DFT results

At the r2SCAN+rVV10 level, ZnGeSe$_3$ (space group No. 17) shows a D$_{calc}$ of 5.03 g/cm³ and a cohesive energy of 3.27 eV atom⁻¹.

According to r2SCAN+U, NiPtO3 (space group R-3) has a D$_{calc}$ of 9.47 g/cm³ and an energy above the lowest-energy combination of other phases of 10 meV per atom.

At the r²SCAN level, Zr3Ti2Si3 (space group Pnma) shows a D$_{calc}$ of 5.23 g/cm³, an energy above the lowest-energy combination of other phases of 145 meV per atom, a cohesive energy of 5.80 eV atom⁻¹ and a N(E$_F$) of 0.50 per eV per atom.

At the r2SCAN+U+rVV10 level, CoHPO$_3$·H$_2$O (space group No. 29) shows a D$_{calc}$ of 2.96 g/cm³ and an energy above the lowest-energy combination of other phases of 11 meV per atom.

According to r²SCAN, Pm$_5$Si$_3$ (space group No. 140) has a D$_{calc}$ of 6.45 g/cm³, an energy above the lowest-energy combination of other phases of 2 meV per atom and a N(E$_F$) of 0.84 per eV per atom.

At the GGA-PBEsol level, Pd$_2$Rh$_4$Co (space group No. 166) shows a D$_{calc}$ of 12.07 g/cm³, an energy above the lowest-energy combination of other phases of 55 meV per atom and a N(E$_F$) of 1.52 per eV per atom.

According to r²SCAN, TaPaC$_2$ (space group No. 166) has a D$_{calc}$ of 13.53 g/cm³, an energy above the lowest-energy combination of other phases of 42 meV per atom, a cohesive energy of 8.07 eV atom⁻¹ and a N(E$_F$) of 0.41 per eV per atom.

At the r2SCAN+U level, SrFe$_3$P$_3$O$_{12}$ (space group No. 74) shows a D$_{calc}$ of 3.88 g/cm³ and an energy above the lowest-energy combination of other phases of -14 meV per atom.